r2SCAN meta-GGA gives MoCoNi4 (C2/m, no. 12) a resistivity times mean free path along worst axis of 20.8 ×10⁻¹⁶ Ω m² and a spin polarisation of current of -14 %. r2SCAN meta-GGA gives NbNi9As2 (P4/mmm) a resistivity times mean free path along worst axis of 31.8 ×10⁻¹⁶ Ω m² and a spin polarisation of current of 47 %. r2SCAN meta-GGA gives Cr2FeB2 (P4/mbm) a resistivity times mean free path along worst axis of 14.5 ×10⁻¹⁶ Ω m². r2SCAN meta-GGA predicts that Au5Bi4 (I4/mmm, no. 139) has a resistivity times mean free path along worst axis of 20.8 ×10⁻¹⁶ Ω m². r2SCAN meta-GGA gives Ba3Pd8Au (R3m) a resistivity times mean free path along worst axis of 22.1 ×10⁻¹⁶ Ω m². r2SCAN meta-GGA predicts that Pt5Ag3 (Amm2, no. 38) has a resistivity times mean free path along worst axis of 15.6 ×10⁻¹⁶ Ω m². r2SCAN meta-GGA predicts that Ti4GaC2Sb (P-6m2) has a resistivity times mean free path along worst axis of 62.4 ×10⁻¹⁶ Ω m². r2SCAN meta-GGA gives HfPtIn (P-62c) a resistivity times mean free path along worst axis of 92.3 ×10⁻¹⁶ Ω m². r2SCAN meta-GGA gives Ti5In2Al (I4/mmm, no. 139) a resistivity times mean free path along worst axis of 46.5 ×10⁻¹⁶ Ω m². r2SCAN meta-GGA predicts that Sr3Ga2GeSi (Imm2, no. 44) has a resistivity times mean free path along worst axis of 272 ×10⁻¹⁶ Ω m². r2SCAN meta-GGA predicts that Sc2Mg3 (R-3m, no. 166) has a resistivity times mean free path along worst axis of 19.6 ×10⁻¹⁶ Ω m² and a spin polarisation of current of -23 %. r2SCAN meta-GGA predicts that Y3Ni4Sn2 (C2/m) has a resistivity times mean free path along worst axis of 29.5 ×10⁻¹⁶ Ω m². r2SCAN meta-GGA predicts that V4GaC2Sb (P-6m2, no. 187) has a resistivity times mean free path along worst axis of 38.4 ×10⁻¹⁶ Ω m² and a spin polarisation of current of -17 %. r²SCAN+U gives Ba3Cu2RuO9 (C2/m, no. 12) a resistivity times mean free path along worst axis of 677 ×10⁻¹⁶ Ω m². r2SCAN meta-GGA gives Ba2Ag2Zn3 (C2/m, no. 12) a resistivity times mean free path along worst axis of 36.2 ×10⁻¹⁶ Ω m². r2SCAN meta-GGA predicts that IrGaGe2 (Cmcm, no. 63) has a resistivity times mean free path along worst axis of 72.1 ×10⁻¹⁶ Ω m². r2SCAN meta-GGA predicts that BaSr2CaCu (P4/mmm, no. 123) has a resistivity times mean free path along worst axis of 31.3 ×10⁻¹⁶ Ω m². r2SCAN meta-GGA gives VCoAl (Cmcm, no. 63) a resistivity times mean free path along worst axis of 56.4 ×10⁻¹⁶ Ω m². r2SCAN meta-GGA predicts that PdIn6Ge2 (P-62m, no. 189) has a resistivity times mean free path along worst axis of 13.1 ×10⁻¹⁶ Ω m². r2SCAN meta-GGA predicts that CaTiRuO6 (P-3, no. 147) has a resistivity times mean free path along worst axis of 90.5 ×10⁻¹⁶ Ω m² and a spin polarisation of current of 100 %. r2SCAN meta-GGA predicts that Mg4ZnIn7 (P-3m1, no. 164) has a resistivity times mean free path along worst axis of 20.0 ×10⁻¹⁶ Ω m². r2SCAN meta-GGA gives V12ZnGe3 (Pmmm) a resistivity times mean free path along worst axis of 24.0 ×10⁻¹⁶ Ω m². r2SCAN meta-GGA predicts that Sr3Pt8Sn (R3m, no. 160) has a resistivity times mean free path along worst axis of 20.7 ×10⁻¹⁶ Ω m². r2SCAN meta-GGA gives V2RhPd2 (I4/mmm, no. 139) a resistivity times mean free path along worst axis of 37.1 ×10⁻¹⁶ Ω m².